DFT results

Task: estimate the VASP (PBE, k-mesh) result for 3C-SiC:OV⁰ (back atom: C) at ε = (+1.2, +0.6, +1)%.
Answer: 0–0 transition energy 0.9450 eV, HR parameter S 1.62 and Stark dipole moment along z -0.378 D

Q: What does VASP (PBE, k-mesh) give for the neutral OV center in 3C-SiC under (+0.8, +0.8, 0)% strain?
A: The 0–0 transition energy is 1.001 eV and the Stark dipole moment along z is -1.19 D.